GeSb$_2$Se$_2$Te$_2$ (R3m)
functional: LDA
remark: doubtful: it includes the strain energy of another functional's geometry
formation energy: -0.1 eV/atom

Sb4SSe2Te3 (Cm)
functional: PET-OMat-S+D3(BJ) (machine-learned potential)
formation energy: -0.2 eV/atom

O$_4$SiSn (C222$_1$)
functional: PBE+D3(BJ)
formation energy: -2.0 eV/atom

C$_7$Ge (P$\bar{4}$3m)
functional: PBE
formation energy: 0.7 eV/atom

1T-PtSe2 (P-3m1)
functional: LDA
remark: doubtful: it includes the strain energy of another functional's geometry
formation energy: -0.4 eV/atom

Ag$_2$BaS$_4$Ti (I222)
functional: r²SCAN+SOC
remark: doubtful: it includes the strain energy of another functional's geometry
formation energy: -1.3 eV/atom

LaNb$_2$O$_8$Y (C2)
functional: PBE
remark: doubtful: it includes the strain energy of another functional's geometry
formation energy: -3.2 eV/atom

Cu3Au-type Pd$_3$Sn
functional: PBE
formation energy: -0.5 eV/atom

Al$_3$Ga$_2$InN$_6$ (P1)
functional: PET-MAD-S 1.6+D3(BJ) (machine-learned potential)
formation energy: -1.1 eV/atom

GeHf$_2$O$_8$Si (I$\bar{4}$)
functional: PBE
remark: doubtful
formation energy: -2.8 eV/atom

perovskite GeMgO$_3$
functional: r²SCAN
formation energy: -2.3 eV/atom
expt.: GeMgO3 (phase not stated): formation enthalpy -1208.3 kJ/mol (298 K)

In<sub>4</sub>Te<sub>2</sub>SeS, 2D sheet
functional: PBEsol
remark: doubtful: it includes the strain energy of another functional's geometry
formation energy: -0.4 eV/atom

defect chalcopyrite In$_2$Te$_4$Zn
functional: WC
formation energy: -0.3 eV/atom

Al$_2$GaMg$_6$O$_{12}$Sc (Pm)
functional: r²SCAN
remark: doubtful: it includes the strain energy of another functional's geometry
formation energy: -2.9 eV/atom

Si5GeN8 (R-3m)
functional: SevenNet-0 (machine-learned potential)
formation energy: -0.8 eV/atom

WSnTe4 (Imma)
functional: PBEsol
formation energy: 0.0 eV/atom